DFT results

CuPt-ordered InGaP<sub>2</sub>; r2SCAN meta-GGA; bulk modulus 75 GPa
AgCu<sub>2</sub>TaSe<sub>4</sub> (No. 111); r²SCAN+rVV10; bulk modulus 34 GPa